Computed values

diamond (C), C self-interstitial, charge -1, spin 1/2, about C2v symmetry, nucleus: C with 3 C at 1.30 to 1.41 Å, part of the defect and with the most spin by r2SCAN on HSE06 geometries -> Voronoi spin population of the atom 0.664 electrons
beta-Si3N4 (space group P63/m), Ti on Si's site next to a vacancy of N, charge -3, spin 1, on the N site with 3 Si at a mean 1.74 Å, about Cs symmetry, nucleus: Ti with 3 N at 2.02 to 2.11 Å and 2 Si at 2.48 Å, part of the defect and with the most spin by PBEsol on HSE06 geometries (remark: the ground state is unsure) -> Voronoi spin population of the atom 1.152 electrons
diamond cubic Si (space group No. 227), interstitial Nb atom, charge +2, spin 3/2, about Td symmetry, nucleus: Si with 4 Si at 2.35 to 2.44 Å and 1 Nb at 2.79 Å, 2.79 Å from the atom with the most spin, mean of 6 alike by PBEsol on HSE06 geometries (remark: sensitive to the k-mesh) -> Voronoi spin population of the atom 0.093 electrons
zinc-blende SiGe (space group No. 216), C on the Si site paired with an interstitial H atom, an ordered alloy, charge 0, spin 1/2, about C3v symmetry, nucleus: Ge with 4 Si at 2.39 to 2.40 Å, 7.54 Å from the atom with the most spin, mean of 3 alike by HSE -> Voronoi spin population of the atom 0.006 electrons, net s-electron spin within the atom's projector augmented-wave sphere 0.001 electrons, site-projected net spin of p character (PAW sphere) 0.002 electrons
monoclinic HfO2 (space group No. 14), P on the O site, charge +2, spin 1/2, on the O site with 3 Hf at a mean 2.08 Å, about C1 symmetry, nucleus: Hf with 6 O at 2.04 to 2.20 Å and 1 P at 2.50 Å, 2.5 Å from the atom with the most spin by PBEsol on HSE06 geometries (remark: this charge is never the stable one) -> Voronoi spin population of the atom 0.050 electrons
4H-SiC (space group P63mc), vacancy of C next to a vacancy of Si, 4H polytype, charge 0, spin 1, on the hexagonal site of Si and the quasi-cubic site of C, about Cs symmetry, nucleus: Si with 4 C at 1.83 to 1.91 Å, 1.83 Å from the atom with the most spin, mean of 2 alike, the 2nd highest in isotropic coupling's size of 3 such by r2SCAN on HSE06 geometries (remark: the ground state is unsure) -> Voronoi spin population of the atom 0.001 electrons
α-quartz SiO2 (space group P3221), interstitial Ag, charge +2, spin 1/2, about C2 symmetry, nucleus: Si with 4 O at 1.59 to 1.66 Å, 3.36 Å from the atom with the most spin, mean of 2 alike by HSE -> Voronoi spin population of the atom 0.000 electrons
m-ZrO2, oxygen divacancy, charge -1, spin 1/2, on the O site with 4 Zr at a mean 2.21 Å and the O site with 4 Zr at a mean 2.21 Å, about Ci symmetry, nucleus: Zr with 5 O at 2.06 to 2.26 Å, with the most spin, mean of 2 alike by DD-PBE0 on HSE06 geometries -> Voronoi spin population of the atom 0.280 electrons
corundum (Al2O3), Cl on the O site paired with an Al vacancy defect, charge +1, spin 1/2, about C1 symmetry, nucleus: Al with 6 O at 1.80 to 1.98 Å, 1.92 Å from the atom with the most spin by r2SCAN on HSE06 geometries (remark: the ground state is unsure) -> Voronoi spin population of the atom -0.004 electrons
sinoite (Si2N2O), interstitial H atom paired with an interstitial H atom, charge +1, spin 1/2, about C1 symmetry, nucleus: Si with 1 O at 1.61 Å and 3 N at 1.70 to 1.82 Å, 3.35 Å from the atom with the most spin by PBEsol on HSE06 geometries (remark: this charge is never the stable one) -> Voronoi spin population of the atom 0.001 electrons
cubic In2O3, Cu on the In site, charge -1, spin 1/2, on the In site with 6 O at a mean 2.19 Å, about C2 symmetry, nucleus: Cu with 4 O at 1.99 to 2.17 Å, part of the defect and with the most spin by DD-PBE0 on HSE06 geometries -> Voronoi spin population of the atom 0.752 electrons
HfZrO4 (space group Pc), C on O's site next to a vacancy of O, polar orthorhombic phase, Hf and Zr in alternate (001) planes, charge +1, spin 1/2, on the O site with 2 Hf and 2 Zr at a mean 2.19 Å and the O site with 2 Hf and 2 Zr at a mean 2.19 Å, about C1 symmetry, nucleus: Hf with 7 O at 2.03 to 2.26 Å, 4.45 Å from the atom with the most spin by r2SCAN on HSE06 geometries (remark: this charge is never the stable one) -> Voronoi spin population of the atom 0.007 electrons
cassiterite (SnO2), Sn vacancy defect, charge -1, spin 1/2, about C1 symmetry, nucleus: Sn with 6 O at 1.95 to 2.10 Å, 4.43 Å from the atom with the most spin by r2SCAN on HSE06 geometries (remark: the state is in doubt) -> Voronoi spin population of the atom 0.000 electrons
zircon-type HfSiO4, N on the O site, charge +2, spin 1/2, about C1 symmetry, nucleus: Hf with 7 O at 2.01 to 2.46 Å and 1 N at 2.19 Å, 2.19 Å from the atom with the most spin by r2SCAN on HSE06 geometries (remark: a lower, rearranged state exists) -> Voronoi spin population of the atom -0.008 electrons